uncovered (111) face of copper, C atom (bonded to O and W, and to Cu of the surface; one of 2 alike) of intact adsorbed W(CO)6, coverage 1.14 × 10¹⁴ cm⁻² / RPBE ΔSCF on r²SCAN+rVV10 geometries (remark: its lab check passed, but had no case like this; at best metastable, as a reacted form is lower) / binding energy of the C 1s photoemission line (zero at the Fermi level, calibrated using one measured line): 285.80 eV
gas-phase reaction Hf(iBu)4 → Hf(iBu)3 + iBu / r²SCAN-D4//PBE0-D3(BJ) (remark: not checked against measurements) / bond dissociation enthalpy (BDE) at 298 K: 304.3 kJ/mol
gas-phase oxidative addition CoCp(CO) + HI → CoHCpI(CO) / collision-limit rate theory on PBE0-D3(BJ)//ωB97X-D3(BJ) (remark: the same calculation in ωB97M-V missed its lab check on rates; no saddle was found, and the real rate may be far lower; needs a change of spin, so may be far slower; may be far slower at low pressure) / log10 of the upper limit to the high-pressure rate constant (cm³ molecule⁻¹ s⁻¹) for the singlet pathway at 100 °C: -9.6 / log10 of the upper limit to the high-pressure rate constant (cm³ molecule⁻¹ s⁻¹) for the singlet pathway at 200 °C: -9.5 / log10 of the upper limit to the high-pressure rate constant (cm³ molecule⁻¹ s⁻¹) for the singlet pathway at 300 °C: -9.5 / log10 of the upper limit to the high-pressure rate constant (cm³ molecule⁻¹ s⁻¹) for the singlet pathway at 400 °C: -9.5
gas-phase reaction ZrCl3(OtBu) → ZrCl3(OH) + Me2C=CH2 / CCSD(T)//PBE0-D3(BJ) (remark: not checked against measurements) / ΔH_298K for the reaction: 87.9 kJ/mol
amorphous In-Ga-Zn-O (In:Ga:Zn = 4:2:3), Ga atom (neighbours O at 1.82, 1.84 and 1.96 Å; H at 1.59 Å; nearest metal In at 3.20 Å; 1.59 Å from the defect) at an O vacancy holding two H (charge +2; as one H on metal and a hydroxyl; the missing O was bonded to 2 In and 2 Ga; nearest metals Ga at 1.8 Å, Ga at 2.2 Å, In at 2.4 Å, In at 2.5 Å and Zn at 3.5 Å) / HSE06 on r²SCAN geometries (remark: such values missed their lab check; a learned potential made the glass) / ⁷¹Ga QCC (C_Q): 27.0 MHz / asymmetry parameter of the nuclear quadrupole interaction: 0.46
otherwise clean GaAs(001)-β2(2×4), reaction Ga(CH3)2* → GaCH3* + CH3* (decomposition of an adsorbed fragment; the group's CH3 moves to a surface Ga atom that is two bonds from its site, and its Ga atom bonds to a surface As atom that is bonded to its site) at a threefold atom at the trench's edge and the dimer atom that it bears (Ga-CH3 and As-Ga(CH3)2), 2.55 nm² cell / r²SCAN+rVV10 (remark: the surface rearranged as it relaxed) / d(C-Ga) of the new bond, product: 1.96 angstrom / d(Ga-As) of the new bond, product: 2.38 angstrom
isolated slab with 5 metal-atom layers built from bulk ferroelectric Pca21 Hf0.5Zr0.5O2 in the (111) orientation, polar axis c, Hf and Zr in alternate planes, at +3% biaxial strain, with 1 × (OH⁻ added on the positive face and H⁺ added on the negative face) per 48 Å² cell / r²SCAN+rVV10 (remark: not checked against measurements; sensitive to the arrangement of H; the k-mesh can miss a band edge) / ionisation energy EI on the P+ side: 6.95 eV / ionisation potential at the negatively polarised face: 6.01 eV / χ (P⁺ surface): 2.70 eV / electron affinity E_vac − EC on the side with negative bound polarization charge: 1.76 eV / calculated E_gap (counting any surface states): 4.2 eV
β-N4Si3 (#176), Sc on the Si site, total magnetization (μB): 1 for q = 0, 0 for q = -1 / DD-r²SCAN (remark: from an extrapolated curve; such barriers missed their lab check, and real ones can be far lower) / classical thermal barrier for hole capture from the 1D configuration-coordinate model, starting charge state -1: 0.06 eV
reaction Ru(C6H6)(tmm)(g) + 11 O3(g) → Ru(s) + C6H6(g) + 4 CO2(g) + 11 O2(g) + 3 H2O(g), tmm: trimethylenemethane / optB88-vdW//rev-vdW-DF2 (remark: this method missed its lab check, putting depositions too far uphill) / electronic reaction energy ΔEr: -39.68 eV / ΔG_rxn (200 °C, each gas at 1 bar): -44.31 eV / ΔG_rxn (300 °C, each gas at 1 bar): -45.32 eV / ΔG_rxn (400 °C, each gas at 1 bar): -46.30 eV
CH3CCHCCH on Al/Ir-terminated IrAl(110) / optB88-vdW//rev-vdW-DF2 (remark: the same calculation in rev-vdW-DF2 missed its lab check) / formation energy referenced to gas-phase CH4 and H2: 5.18 eV
Ga vacancy near the interface of Al2O3 on GaN(0001), 0.8 Å into the GaN from interface 1, the Ga face, (0001), of GaN against Al2O3, at a site bonded to 3 N + 1 O, Fermi level at the VBM of GaN, against α-Ga / DFT-HSE06 (remark: one site in one model; a hybrid's energy for a metal is a doubtful reference; not checked against measurements) / ΔEf, charge state -1: 8.52 eV
polar orthorhombic (Pca21) Hf0.5Zr0.5O2 with Sc on 6.25% of the cation sites and compensating vacancies on 1.56% of the O sites, clamped to the polar phase's (111) plane at +2% biaxial strain, in its own lowest orientation, one quasi-random Hf15Zr15Sc2O63 cell / r²SCAN+rVV10 (remark: not checked against measurements) / relative energy (polar Pca2_1 film = 0): 0.0 meV per formula unit